DFT results

Calculations on Na₂TiSb₂S₆ (C2/m) with r2SCAN yield a centre of gravity of the occupied S 3p states with respect to the top of the valence band of -3.32 eV.